{"formula": "IrLi₅O₅", "sg": "C2/m", "xc": "r2SCAN", "volume [Å³ per atom]": 9.3}
{"formula": "AsCaRh", "sg": "I4₁md", "xc": "r2SCAN", "reflectance (450 nm) [%]": 50, "reflectance (550 nm) [%]": 52, "reflectance (633 nm) [%]": 51, "reflectance (650 nm) [%]": 51}
{"formula": "GaSc₂Te", "sg": "Cmcm", "xc": "r2SCAN", "states at the Fermi level [per eV per atom]": 0.69}
{"formula": "Ca2LaCu2Al7", "sg": "R-3m", "xc": "r2SCAN", "field gradient Vzz (Ca) [×10²¹ V/m²]": -0.39, "field gradient's asymmetry (Ca)": 0.00, "quadrupole coupling size (Ca) [MHz]": 0.385, "highest NQR line (Ca) [MHz]": 0.082, "field gradient Vzz (La) [×10²¹ V/m²]": 9.02, "field gradient's asymmetry (La)": 0.00}
{"formula": "Cs₃F₆Mo", "sg": "I4/mmm", "xc": "HSE06", "calculated band gap [eV]": 3.01}
{"formula": "BaPbSnBr6", "sg": "P42nm", "xc": "r²SCAN+rVV10", "field gradient Vzz (Sn) [×10²¹ V/m²]": -1.77, "field gradient's asymmetry (Sn)": 0.28}
{"formula": "AgLaPdSn₂", "sg": "P4/nmm", "xc": "r2SCAN", "absorption of a small sphere in water (400 to 700 nm) [μm²/μm³]": 20, "absorption of a small sphere in water (700 to 1350 nm) [μm²/μm³]": 7.8}
{"formula": "BeIBr", "sg": "Ima2", "xc": "HSE06", "calculated least direct gap [eV]": 5.55, "calculated band gap with spin-orbit coupling [eV]": 5.30, "calculated least direct gap with spin-orbit coupling [eV]": 5.30}
{"formula": "CsNa2TiCl6", "sg": "P1", "xc": "r²SCAN+U+rVV10", "energy of formation [eV per atom]": -2.04}
{"formula": "Ga₄Ge₄La₃", "sg": "Immm", "xc": "r2SCAN", "nearest neighbours (Ga–Ge) [Å]": 2.46, "nearest neighbours (La–Ga) [Å]": 3.31, "nearest neighbours (La–Ge) [Å]": 3.31}
{"formula": "MnGa2Cl8", "sg": "Pc", "xc": "r²SCAN+U+rVV10 shifted to the HSE06 gap", "onset of direct absorption at 1 per μm [eV]": 5.59, "calculated onset above band gap [eV]": 0.42, "onset of direct absorption at 10 per μm [eV]": 6.06, "direct absorption at 589 nm [per μm]": 0.00, "efficiency of an ideal solar cell 0.5 μm thick by direct absorption [%]": 0.0}
{"formula": "CsH₂PO₄ (cesium dihydrogen phosphate)", "sg": "P2₁/c", "xc": "r2SCAN", "hole mass (along b) [m_e]": 3.5, "hole mass (along a) [m_e]": 15}
{"formula": "CuGe₈Y₄", "sg": "Pmm2", "xc": "r2SCAN", "states at the Fermi level per eV per atom of its element (Y 4d)": 0.43, "states at the Fermi level per eV per atom of its element (Cu 3d)": 0.13, "states at the Fermi level per eV per atom of its element (Ge 4s)": 0.024, "states at the Fermi level per eV per atom of its element (Ge 4p)": 0.25}
{"formula": "Ba2YBiO6", "sg": "R-3", "xc": "r2SCAN", "field gradient Vzz (Bi) [×10²¹ V/m²]": 0.85, "field gradient's asymmetry (Bi)": 0.00, "quadrupole coupling size (Bi) [MHz]": 8.67, "highest NQR line (Bi) [MHz]": 1.45, "field gradient Vzz (O) [×10²¹ V/m²]": 8.00, "field gradient's asymmetry (O)": 0.09}
{"formula": "Pd₃Zr₇", "sg": "P6₃mc", "xc": "r2SCAN", "colour CIELAB (L*)": 80, "colour CIELAB (a*)": 1, "colour CIELAB (b*)": 2, "colour CIELAB (C*)": 2}
{"formula": "Ni₇Pt", "sg": "Fm-3m", "xc": "r2SCAN", "field gradient Vzz (Pt) [×10²¹ V/m²]": 0.00}
{"formula": "Sc4Rh2Ir", "sg": "R-3m", "xc": "r2SCAN", "energy of formation [eV per atom]": -0.91}
{"formula": "Br₆LiNaSr₂", "sg": "R3", "xc": "r²SCAN+rVV10", "mean electron mass [electron masses]": 0.36}
{"formula": "Ba₂Ga₃Ge₄Zn", "sg": "P-4m2", "xc": "r2SCAN", "nearest neighbours (Ga–Ge) [Å]": 2.57, "nearest neighbours (Zn–Ge) [Å]": 2.68, "nearest neighbours (Ba–Zn) [Å]": 3.44}
{"formula": "CdIBr2", "sg": "P-1", "xc": "HSE06", "calculated least direct gap [eV]": 1.84, "calculated band gap with spin-orbit coupling [eV]": 1.70, "calculated least direct gap with spin-orbit coupling [eV]": 1.70}
{"formula": "AtHSr", "sg": "P4/nmm", "xc": "r²SCAN shifted to the HSE06 gap + SOC", "refractive index at 589 nm (across c)": 2.28, "refractive index at 589 nm (along c)": 2.31}
{"formula": "CaIn₂Y", "sg": "P4/mmm", "xc": "r2SCAN", "volume [Å³ per atom]": 27.2}
{"formula": "N₃NbTi₂", "sg": "Immm", "xc": "r2SCAN", "field gradient Vzz (Ti) [×10²¹ V/m²]": 0.74, "field gradient's asymmetry (Ti)": 0.34, "quadrupole coupling size (Ti) [MHz]": 4.44, "highest NQR line (Ti) [MHz]": 0.942, "field gradient Vzz (Nb) [×10²¹ V/m²]": -3.50, "field gradient's asymmetry (Nb)": 0.29}
{"formula": "Co₂Pt₃Zn", "sg": "P4/mmm", "xc": "r2SCAN", "remark": "metallic, and in good metals electrons carry most of the heat", "bulk over shear modulus": 2.47, "longitudinal sound speed [km/s]": 4.64, "transverse sound speed [km/s]": 2.38, "mean sound speed [km/s]": 2.67, "Debye temperature [K]": 332, "minimum lattice thermal conductivity [W/(m K)]": 0.92}
{"formula": "CoLa₈PdPt₂", "sg": "P2/m", "xc": "r2SCAN", "quadrupole coupling size (Pd) [MHz]": 175, "highest NQR line (Pd) [MHz]": 47.5}
{"formula": "Bi₃O₇W", "sg": "C2", "xc": "r²SCAN+U", "calculated least direct gap slope with log volume [eV]": -1.11, "log moment slope with log volume": 0.14, "hydrostatic bulk modulus [GPa]": 103}
{"formula": "CdMnSe₂", "sg": "P3m1", "xc": "r²SCAN+rVV10", "largest spin moment within a sphere [μB]": 4.28}
{"formula": "C₁₅H₈Cl₅NO", "sg": "P-1", "xc": "r²SCAN+rVV10", "electrons per atom (filled shells, N 2p)": 3.5, "band centre from the valence band top (filled shells, N 2p) [eV]": -3.55, "electrons per atom (filled shells, Cl 3p)": 5.0, "band centre from the valence band top (filled shells, Cl 3p) [eV]": -3.83}
{"formula": "Ag₂BPt₂", "sg": "P4/mbm", "xc": "r2SCAN", "nearest neighbours (Pt–B) [Å]": 2.09, "nearest neighbours (Ag–Ag) [Å]": 2.71}
{"formula": "HfN₂TeTh", "sg": "P2₁/m", "xc": "r2SCAN", "electrons per atom (filled shells, N 2p)": 4.0, "band centre from the valence band top (filled shells, N 2p) [eV]": -3.03, "electrons per atom (filled shells, Te 5s)": 1.7, "band centre from the valence band top (filled shells, Te 5s) [eV]": -10.45, "electrons per atom (filled shells, Te 5p)": 4.6, "band centre from the valence band top (filled shells, Te 5p) [eV]": -1.95}
{"formula": "Au₄Ga₄Sc₃", "sg": "Immm", "xc": "r2SCAN", "absorption of a small sphere in water (400 to 700 nm) [μm²/μm³]": 15, "absorption of a small sphere in water (700 to 1350 nm) [μm²/μm³]": 5.7}
{"formula": "La5ZnSi3", "sg": "P-62m", "xc": "r2SCAN", "elastic constant (C11) [GPa]": 90.1, "elastic constant (C12) [GPa]": 60.1, "elastic constant (C13) [GPa]": 33.6, "elastic constant (C33) [GPa]": 70.9, "elastic constant (C44) [GPa]": 21.7}